crystal; symmetry; system; functional; remark; result
SrCuTeF; #129; -; r2SCAN with HSE06 band edges; -; "p-type limit of EF − EV -0.83 eV; n-type pinning energy below the conduction band minimum 1.99 eV"
BiScTe3 (bismuth scandium telluride); #160; point defect F_{Te}, Wyck. 3a, frac. coords. 0 0 0.82, most defect-favoring growth limit; r2SCAN+rVV10 with HSE06 band edges; -; "formation energy E_f of the defect with charge +1 for a Fermi level at the top of the valence band 0.96 eV; formation energy E_f of the defect with charge -1 for a Fermi level at the top of the valence band 2.77 eV"
keutschite (AgCu2AsS4); -; point defect H_{i}; r2SCAN with HSE06 band edges; further charges may be stable; "(+1/-1) transition level above the valence band 0.66 eV; (+1/-1) transition level below the conduction band 0.53 eV"
monoclinic LaTaO4; -; point defect N_{O}, 4e site at (0.33, 0.67, 0.95), most favorable growth conditions for the defect; r2SCAN with HSE06 band edges; -; defect formation energy at mid-gap 1.42 eV
Pb4Zr3TiO12; P1; Al on Zr's site, site 1a at 0.14 0.69 0.37; r2SCAN with HSE06 band edges; further charges may be stable; "(+3/-1) transition level above the valence band 0.54 eV; (+3/-1) transition level below the conduction band 3.44 eV"
Y6SeO12; R-3; Y vacancy, in equilibrium with the phases into which the crystal would decompose; r2SCAN with HSE06 band edges; -; formation energy E_f of the defect with charge -3 for a Fermi level at the top of the valence band 10.31 eV
La3ScO6 (lanthanum scandium oxide); #148; (01-12) slab, terminated by O (out of LaO2), with LaO (out of LaO2) and La beneath, from the bulk band edges; DFT (r2SCAN); -; IP 5.6 eV
marcasite-type CoSe2; -; isolated Si impurity; DFT (r2SCAN); "it replaces Se; with a chemical potential of -0.32 eV for the replaced atom"; E_sol relative to the pure solute element 0.11 eV
Zn3(AsO4)2; #14; (011) slab, terminated by O (out of AsO), with Zn, O, As (out of AsO) and O beneath; DFT (r2SCAN); -; Δz of surface O (positive away from the slab center) -0.15 Å
CdZn4Se5 (cadmium zinc selenide); #119; point defect Cd_{Zn}, 4e site at (0, 0, 0.39), most favorable growth conditions for the defect; r2SCAN with HSE06 band edges; -; defect formation energy at mid-gap 0.09 eV
C12H12F4O8Zn; #2; (101) slab, terminated by H (out of HF), with H, half a plane of H2C2O2, F (out of HF) and H2CF beneath; r2SCAN+rVV10; -; direction-averaged surface stress (tensile positive) 0.2 N/m
K7BaY2B15O30; #155; excess electron self-trapped as a small polaron; DFT (r2SCAN); -; "EST 0.29 eV; energy level below the conduction band minimum 2.30 eV; energy cost of the lattice distortion 2.01 eV"
chalcopyrite MgSiP2; #122; point defect H_{i}, under the most favorable growth conditions for the defect; r2SCAN with HSE06 band edges; -; defect formation energy at mid-gap 1.33 eV
MgCd3O4 (magnesium cadmium oxide); #215; point defect H_{i}; hybrid DFT (HSE06); -; "(+1/0) donor level above the valence band 1.80 eV; donor ionization energy (+1/0) 0.03 eV"
NH4NaSO4·2H2O; P212121; (001) surface, ending in H over H and 2 O; r2SCAN+rVV10; -; surface energy 0.3 J m-2
bodieite (Bi2(SO4)(TeO3)2); -; point defect C_{O}, 8f lattice site located at 0.2, 0.39, 0.01; hybrid DFT (HSE06); -; "(+4/+3) transition level above the valence band 2.13 eV; (+4/+3) transition level below the conduction band 2.81 eV; (+3/+2) triple donor level above the valence band 2.22 eV; (+3/+2) triple donor level below the conduction band 2.72 eV; (+2/-2) transition level above the valence band 2.86 eV; (+2/-2) transition level below the conduction band 2.08 eV"
β-Si3N4; -; point defect Ta_{i}; DD-RSH-CAM; -; "ZPL energy for hole capture by the +1 charge state 3.88 eV; lattice relaxation energy for hole capture by the +1 charge state 0.62 eV; avg. phonon energy (h⁺ capture at q = +1) 87 meV; classical barrier for nonradiative hole capture in charge state +1 4.28 eV; PL peak position for radiative hole capture by the +1 charge state 3.26 eV; emission FWHM at 300 K for hole capture in charge state +1 0.57 eV"
LaRh2Si2; I4/mmm; neutral La vacancy, La-rich; DFT (r2SCAN); -; formation energy E_f 4.0 eV
KU2Se6 (potassium uranium selenide); #71; (001) slab, terminated by half a plane of K, with 2 Se beneath; r2SCAN+rVV10; -; Δz of surface K (positive away from the slab center) -0.33 Å
K2AgSbS4; #34; point defect Va_{K}, 2b (0, 0.5, 0.34); r2SCAN+rVV10 with HSE06 band edges; further charges may be stable; PL FWHM (300 K, electron capture, initial charge 0) 0.37 eV
2H-WS2; P63/mmc; Hf on W's site; hybrid DFT (HSE06); -; "ZPL energy for hole capture by the -2 charge state 0.86 eV; lattice relaxation energy for hole capture by the -2 charge state 0.02 eV; PL peak position for radiative hole capture by the -2 charge state 0.85 eV; emission FWHM at 300 K for hole capture in charge state -2 0.07 eV"
petedunnite (CaZnSi2O6); C2/c; Ca vacancy, in the growth that favours it most; r2SCAN with HSE06 band edges; further charges may be stable; "formation energy E_f of the defect with charge -1 for a Fermi level at the top of the valence band 4.89 eV; formation energy E_f of the defect with charge -2 for a Fermi level at the top of the valence band 6.76 eV"
V2Fe3Ge2; R3m; (01-15) surface, ending in V over Fe and Ge, from the bulk band edges; hybrid DFT (HSE06); -; IP 4.4 eV
LuVxCo1−xO3 (x = 0.5); #62; chemically disordered alloy; r2SCAN+U; -; "alloy formation energy relative to the end members -40.6 meV/atom; regular-solution interaction parameter -0.811 eV per shared site; net magnetic spin moment μ_spin 0.15 μB per atom; ρ 8.67 g/cm^3; relative volume deviation from Vegard's law 2.0 %"
Hg2ZnS3 (mercury zinc sulfide); #36; point defect Ni_{Zn}, under the most favorable growth conditions for the defect; r2SCAN with HSE06 band edges; further charges may be stable; "formation energy E_f of the defect with charge +4 for a Fermi level at the top of the valence band 0.86 eV; formation energy E_f of the defect with charge +3 for a Fermi level at the top of the valence band 0.74 eV; formation energy E_f of the defect with charge +2 for a Fermi level at the top of the valence band 0.17 eV; formation energy E_f of the defect with charge +1 for a Fermi level at the top of the valence band -0.11 eV; formation energy E_f of the defect with charge 0 for a Fermi level at the top of the valence band 0.28 eV; formation energy E_f of the defect with charge -1 for a Fermi level at the top of the valence band 1.88 eV"
ZnGa4As4S; #160; point defect O_{As}, Wyck. 3a, frac. coords. 0 0 0.95, most defect-favoring growth limit; r2SCAN with HSE06 band edges; -; defect formation energy at mid-gap 2.01 eV
V7S8 (vanadium sulfide); #2; neutral point defect Va_{S}, Wyckoff position 2i (0.17, 0.55, 0.24), S-rich limit; DFT (r2SCAN); -; "formation energy before relaxation 4.19 eV; ΔM_net -0.1 μ_B"
corundum (Al2O3); -; Zn_{Al}-La_{Al}; DFT (r2SCAN); -; minimum energy found with respect to the nearest pair for charge -1 and defect–defect distance 3.85 Å -0.04 eV
Ag; #225; (110) slab, Ag-terminated, with Ag beneath; DFT (r2SCAN); -; Δz of surface Ag (positive away from the slab center) -0.10 Å
rutile TiO2; -; Va_{O}-Mg_{Ti}; hybrid DFT (HSE06); sensitive to the host's soft mode; "metastable (+1/0) donor level above the valence band 0.26 eV; metastable donor ionization energy (+1/0) 3.12 eV"
downeyite (SeO2); -; (110) slab, terminated by half a plane of O, with half a plane of Se, half a plane of O, half a plane of Se, 2 O, half a plane of O and Se beneath, from the bulk band edges; r2SCAN+rVV10; -; IP 8.5 eV
CuIn2PSe2; #119; (100) slab, CuIn2PSe2-terminated, with CuIn2PSe2 beneath, from the bulk band edges; hybrid DFT (HSE06); -; IP 5.3 eV